Ta2C [P-3m1], Si migration by the vacancy mechanism, on Ta's site, paired with a vacancy of Ta
functional: DFT (r2SCAN)
remark: not checked against measurements; activation energies built on it missed their lab check
activation energy for migration within the (001) plane: 3.68 eV
upper bound on the migration barrier for three-dimensional diffusion: 5.26 eV
highest transition-state energy among the impurity hops, referenced to the ground-state impurity–vacancy complex: 3.68 eV

reduced-density amorphous InGaZnO₄ (ρ = 5.53 g cm⁻³), O atom (bonded to 2 In, 1 Ga and 1 Zn; 3.47 Å from the defect) at an O vacancy holding one H (charge -1; as H on metal; the missing O was bonded to 2 In and 1 Zn; nearest metals Zn at 1.7 Å, In at 1.7 Å, In at 2.3 Å, Zn at 3.2 Å and In at 3.3 Å)
functional: LAK on r2SCAN geometries
remark: such values missed their lab check; a learned potential made the glass; metals trap two of the electrons, and in HSE06 such forms are almost never as stable as charge +1
¹⁷O C_Q: -2.98 MHz

c-Si, Nb_Si, off-centre Nb configuration, q = +1, n_def = 1 × 10^20 cm^-3, phonon–electron scattering omitted
functional: r2SCAN + T-matrix and Boltzmann transport
remark: this method missed its lab check on dopants that give free carriers
κL (300 K, defect mass perturbation only): 88.8 W/(m·K)
κ_lat at room temperature with the defect modeled as a pure force-constant perturbation: 83.2 W/(m·K)

sapphire (Al₂O₃), Alᵢ, charge -2, spin 1/2, about C3 symmetry, nucleus: O with 4 Al at 1.85 to 1.94 Å, 1.89 Å from the atom with the most spin, mean of 3 alike
functional: r2SCAN on HSE06 geometries
remark: the state is in doubt; in a test radical the isotropic part was over 25% off the all-electron value
isotropic hyperfine interaction with the oxygen-17 nucleus: -50.5 MHz
¹⁷O dipolar hyperfine coupling T (A∥ = a_iso + 2T): -7.36 MHz

O vacancy near where Al₂O₃ meets the cation-terminated (001) face of In₀.₅Ga₀.₅As, 0.8 Å into the amorphous Al2O3 from interface 2, the lower cation-terminated (001) face of In0.5Ga0.5As against Al2O3, at a site bonded to 1 Al + 1 Ga + 1 In
functional: DFT (r2SCAN)
remark: one site in one model; one charge is only metastable; includes a wider rearrangement of the stack; a lower structure may be missing; the same calculation in HSE06 missed its lab check
ε(+2/0) − E_VBM, In₀.₅Ga₀.₅As: -0.20 eV

atomic hydrogen adsorbed on molybdenum (110) with nitrogen preadsorbed at 6.8 atoms/nm², 1.75 nm² of surface per periodic cell
functional: rev-vdW-DF2
remark: this method missed its lab check on clean surfaces
ΔE_form, H₂(g) reference: -0.58 eV

O_i in a-In₂O₃, at a site where it rests at charge 0 as a peroxide ion, with O bonded to In at 2.24 Å, In at 2.37 Å, In at 2.47 Å, and O bonded to In at 2.28 Å, In at 2.29 Å, In at 2.31 Å, Fermi level at the conduction band minimum, against ½O2
functional: DD-PBE0
remark: a learned potential made the glass; not checked against measurements, and a related check on crystals missed; one site in one model
formation energy at charge 0: 0.60 eV
formation energy at charge -2: -0.77 eV

clean tungsten (110) surface, reaction [C5H7O2]* + Mo(NMe2)4 → NMe2* + [C5H7O2]Mo(NMe2)3* (Mo(NMe2)4 = tetrakis(dimethylamido)molybdenum) at a full inhibitor layer of acetylacetone (enol) (bound by Hacac → C5H7O2* + ½ H2; 2.7 per nm²), less one molecule per cell,, 10 Pa gas pressure, 1.48 nm² cell
functional: transition-state theory on optB88-vdW//r2SCAN+rVV10
remark: not checked against measurements; from a constrained structure, not a true saddle; its electronic state is in doubt; with estimated vibrations
log10 of the site-normalized net reaction rate in s⁻¹ at 150 °C, with competing channels neglected: -24.2
log10 of the site-normalized net reaction rate in s⁻¹ at 250 °C, with competing channels neglected: -20.7
log10 of the site-normalized net reaction rate in s⁻¹ at 350 °C, with competing channels neglected: -18.3

CCHCHC(O)CHC(a) → CHCHC(a) + CCHCO(a) on the ruthenium (10-15) surface
functional: RPBE//rev-vdW-DF2
intrinsic activation energy of the surface step, from the adsorbed reactant: 0.35 eV

monoclinic HfO₂ [P2₁/c, #14], In_Hf, charge 0, spin 1/2, about C1 symmetry, nucleus: Hf with 7 O at 2.03 to 2.27 Å, 4.68 Å from the atom with the most spin
functional: PBEsol on HSE06 geometries
remark: a lower, rearranged state exists
spin density integrated over the atom's Voronoi cell: 0.002 electrons

amorphous Si₄₄N₆₂H₂₆ (a model of SiN:H at 20 at.% H concentration), reaction Si-H + H2O → Si-OH + H2 of one molecule with one Si-H bond, attack at Si bearing 1 H and 3 N, leaving H attached to 1 Si, at one 1.48 Å bond selected for a low-energy TS
functional: r2SCAN+rVV10
remark: this method missed its lab check on reaction energies; the glass is a bond-switching model
free energy change of the reaction at 25 °C with the by-product evolved as gas and every gaseous species at 1 bar: -1.25 eV
free energy change of the reaction at 400 °C with the by-product evolved as gas and every gaseous species at 1 bar: -1.10 eV
free energy change of the reaction at 900 °C with the by-product evolved as gas and every gaseous species at 1 bar: -0.95 eV

AlN [P63mc], ordered alloy with Y on 1 of 2 Al sites, wurtzite structure, neutral AlYN2 cell of symmetry P3m1, Y fills whole (0001) planes, in shear on (10-10) along [-12-10], other stresses relaxed
functional: DFT (r2SCAN)
remark: on a k-mesh that may miss the band edges
calculated energy gap between the highest occupied and lowest unoccupied states at 0% shear strain (vanishing if the guest species supplies carriers): 2.22 eV
calculated energy gap between the highest occupied and lowest unoccupied states at 1.4% shear strain (vanishing if the guest species supplies carriers): 2.22 eV
calculated energy gap between the highest occupied and lowest unoccupied states at 3.5% shear strain (vanishing if the guest species supplies carriers): 2.22 eV
calculated energy gap between the highest occupied and lowest unoccupied states at 7% shear strain (vanishing if the guest species supplies carriers): 2.22 eV
calculated energy gap between the highest occupied and lowest unoccupied states at 10.5% shear strain (vanishing if the guest species supplies carriers): 2.19 eV
calculated energy gap between the highest occupied and lowest unoccupied states at 12.2% shear strain (vanishing if the guest species supplies carriers): 2.17 eV

H–I bond cleavage in adsorbed HI, leaving H* and I*, on θ-CuAl₂(001) with Al termination
functional: rev-vdW-DF2
breaking I-H bond distance at the TS: 1.79 Å
absolute value of the transition-state imaginary frequency, frozen slab: 65 1/cm
Bader charge on the adsorbate in the transition state (net): -0.30 e
change in forward activation energy on including zero-point energy: -0.07 eV

Mg₃Ir [P6₃cm, #185], r2SCAN lattice parameters and atomic positions
functional: r2SCAN + SOC
vF (Fermi-surface average): 6.43 ×10⁵ m/s

gaseous GaCl(AsH3), name: (arsine)chlorogallium
functional: CCSD(T)//ωB97X-D3(BJ)
remark: not checked against measurements
vertical ionisation energy (VIE): 9.26 eV
first adiabatic ionization energy: 8.44 eV
VEA: 0.13 eV
adiabatic electron affinity: 0.25 eV
VDE of the anion: 0.42 eV

the gas-phase ion-pair formation e⁻ + Pt(OAc) → Pt⁺ + OAc⁻ + e⁻
functional: CCSD(T)//ωB97X-D3(BJ)
remark: not checked against measurements; includes a large, rough spin-orbit shift
0 K thermochemical limit for the reaction: 8.67 eV

non-crystalline In–Ga–Zn oxide with [In]:[Ga]:[Zn] = 2:1:3, O atom (neighbours Ga at 1.90 Å (which has 5 O), In at 2.06 Å (4 O), In at 2.18 Å (6 O); 2.57 Å from the defect) at interstitial H (charge -1; as H on metal; nearest metals Zn at 1.7 Å, In at 2.0 Å, Zn at 3.0 Å, In at 3.0 Å and Zn at 3.5 Å)
functional: LAK on r2SCAN geometries
remark: such values missed their lab check; a learned potential made the glass; usually not the lowest form at this charge
¹⁷O C_Q: 4.42 MHz
η (EFG): 0.63

C-type Y₂O₃, Si_Y, charge -1, C1 symmetry, local vibrational mode: the 3rd highest of 3
functional: DFT (r2SCAN)
normalized kinetic energy distribution (KED) weight in the mode for a neighboring O atom 1.71 Å away from the defect's Si: 0.40
KE(O)/KE(mode) for O at 1.70 Å from defect Si (higher ratio of 2 such atoms): 0.23
mode kinetic energy fraction on the defect Si: 0.21
kinetic energy distribution (KED) fraction for the more weakly contributing of 2 O atoms located 1.70 Å from the defect Si: 0.07
angle between ⟨110⟩ and the displacement of the defect Si atom: 22 degrees

exchange reaction ScBr₃(g) + AlH(CH₃)₂(g) → ScHBr₂(g) + Al(CH₃)₂Br(g)
functional: PBE0-D3(BJ)//ωB97X-D3(BJ)
remark: not checked against measurements
ΔH of reaction at 298 K: 51.3 kJ/mol

bare Cu(111), reaction Ta(NMe2)5 → Ta(NMe2)4* + NMe2* (Ta(NMe2)5 = pentakis(dimethylamido)tantalum), 0.88 nm² cell, gas at 10 Pa
functional: transition-state theory on rev-vdW-DF2//r2SCAN+rVV10
remark: this method missed its lab check on sticking probabilities; crowded by its periodic images; with estimated vibrations
lg(k/s⁻¹) for the reaction starting from the adsorbed state, 250 °C: -0.4

Hf₀.₅Zr₀.₅O₂ in the tetragonal P42/nmc structure with Sc replacing 6.25% of the cations, charge-balanced by vacancies on 1.56% of the O sites, epitaxial constraint: polar phase (001), biaxial strain -3%, orientation of lowest energy for this phase, 1 SQS, Hf₁₅Zr₁₅Sc₂O₆₃
functional: DFT (LDA)
remark: the same calculation in r2SCAN+rVV10 missed its lab check
direction-averaged clamped-strain static permittivity: 34.8
zero-frequency relative permittivity along the film normal at constant strain, with the tetrad axis parallel to the normal: 19.9
smallest principal component of the clamped static dielectric tensor: 19.9
intermediate principal value of the clamped static dielectric tensor: 38.6
ε_max^S (static, largest principal value): 45.9

In-doped rutile TiO₂ with 1 In replacing Ti and 1 interstitial H per 8 formula units, lowest-energy configuration found, relaxed to zero stress, space group P1, ideal rutile axes with a ≤ b, single domain at 0 K and constant strain
functional: DFT (PBEsol)
remark: the same calculation in r2SCAN+rVV10 missed its lab check; undoped rutile TiO2 comes out much too soft
effective k value along a over ±1 MV/cm: 90.7
induced polarization along the a axis at 1 MV/cm for the stiffer field polarity: 7.11 μC/cm2
a-axis stored energy density U at 1 MV/cm for the stiffer polarity: 3.33 J/cm³
induced polarization along the a axis at 1 MV/cm for the softer field polarity: 8.78 μC/cm2
capacitive energy density at an a-axis electric field of 1 MV/cm with the softer polarity: 4.40 J/cm³

reaction MoH2(Cp)* → MoH(Cp)* + H* on Si-terminated Mo3Si(110)
functional: harmonic transition-state theory on rev-vdW-DF2
remark: this method missed its lab check on barriers
log10(k1/s⁻¹), forward step, T = 200 °C: 11.7
log10(k1/s⁻¹), forward step, T = 300 °C: 11.9
log10(k1/s⁻¹), forward step, T = 400 °C: 12.1
log10(k_rev/s⁻¹) at 300 °C, per site at unit coverages: 11.7

the gas-phase reaction SiH2(NEt2)2 → SiH(NEt2) + HNEt2
functional: ωB97M-V//PBE0-D3(BJ)
remark: not checked against measurements
enthalpy change of the reaction at 298 K: 202.8 kJ/mol
Gibbs energy change on reaction at 298 K and 1 bar: 149 kJ/mol
Gibbs energy change on reaction at 500 K and 1 bar: 109 kJ/mol
Gibbs energy change on reaction at 700 K and 1 bar: 70 kJ/mol

Si₂Ge≡Si• centre near the HfO₂/SiO₂/Si₀.₇₅Ge₀.₂₅(001) interface, Si₀.₇₅Ge₀.₂₅ pseudomorphically strained to Si, 0.4 Å into the Si0.75Ge0.25 from interface 1, the upper (001) face of Si0.75Ge0.25 against SiO2, total charge +1, reaction: Si-H + H in a bond of the channel → bare Si + H2
functional: HISS
remark: one path at one site in one model; the reactants have a lower arrangement; the same calculation in HSE06 missed its lab check
ΔE‡ (forward): 0.98 eV
energy of reaction (final minus initial state): 0.39 eV

the Σ39 (111) twist grain boundary in fcc Al
functional: PBEsol + Landauer transport
remark: the same calculation in r2SCAN missed its lab check
areal resistance: 0.246 fΩ m²
average electron reflection coefficient: 26.6 %
ballistic Landauer conductance per unit area: 1.081 ×10¹⁵ S/m²

amorphous WO3 with 4.1 OH per nm² (a model of tungsten's native oxide), reaction O-H* + MoO2Cl2 → O-MoO2Cl* + HCl at a full inhibitor layer of (dimethylamino)trimethylsilane (bound by SiMe3(NMe2) + H* → SiC3H9* + C2H7N; 2.7 per nm²), 1.46 nm² cell
functional: ωB97M-V//r2SCAN+rVV10
remark: not checked against measurements; from a constrained structure, not a true saddle; one patch of a glass that a learned potential made; the products lie above the transition state
transition-state energy relative to the separated reactants: 0.90 eV
ΔETS = ETS(with inhibitor) − ETS(without inhibitor), best site on each surface: 1.10 eV

α-cristobalite SiO2(101) with 4.9 single silanols per nm², reaction O-HfI3* + H → O-HfI2* + HI (ligand's removal by a hydrogen atom; following O-H* + HfI4 → O-HfI3* + HI; the grafted Hf is bonded to one O and one OH of the surface), 1.63 nm² cell
functional: ωB97M-V//r2SCAN+rVV10
remark: not checked against measurements; no saddle was found
effective energy barrier including the desorption step (largest climb from any state to any later state): 0.65 eV

first transition state in the aqueous cleavage of the Si-O bond of SiF2-O in the ring SiF2O(SiH2O)4 (a cluster model of SiO2) by H3PO4, 3 further explicit waters, etchant at 1 mol/L, associative path; at this point: Si-O forms
functional: ωB97M-V/SMD//B3LYP-D4
Si(central)–O(leaving) Wiberg index: 0.74
IAO net charge q(Si) of the central atom: 2.00 e
IAO atomic charge on the departing O atom: -1.00 e
WBI(Si–O, forming): 0.23

InP [P6₃mc, #186], T2-type planar fault (I3) lying on (0001)
functional: HSE06 on r2SCAN geometries
change in electron potential energy across the fault in the direction of the cation face: -0.038 eV

5-layer stack of WSe2 in AbA CaC BcB CbC BaB stacking, stacking listed bottom to top, anions in uppercase
functional: optB86b-vdW
remark: not checked against measurements
energy of the valence band top measured from the vacuum level above: -5.073 eV
conduction band edge Ec relative to the vacuum level on the upper side: -4.010 eV

bare Pt(111) versus amorphous Si3N4 with 4.3 NH2 and 4.3 NH per nm², initial uptake of MoF6 with no inhibitor, precursor at 10 Pa
functional: transition-state theory on r2SCAN+rVV10 (no better than guessing on published processes)
remark: this method missed its lab check on sticking probabilities; first steps on ideal surfaces, not a film's selectivity; one patch of a glass that a learned potential made; the limits are for a further step that takes 1 s or no time; the slab has a lower form; this approach missed its lab check on selectivity; uptake on Pt(111) may be too high
lower limit of log10 r_uptake(Pt(111)) − log10 r_uptake(Si₃N₄) at 250 °C: -16.4
lower limit of log10 r_uptake(Pt(111)) − log10 r_uptake(Si₃N₄) at 400 °C: -15.1
lower limit of log10 r_uptake(Pt(111)) − log10 r_uptake(Si₃N₄) at 550 °C: -14.0
upper limit of log10 of the uptake rate on Pt(111) over that on Si₃N₄ at 250 °C: -5.2
upper limit of log10 of the uptake rate on Pt(111) over that on Si₃N₄ at 400 °C: -3.7
upper limit of log10 of the uptake rate on Pt(111) over that on Si₃N₄ at 550 °C: -2.4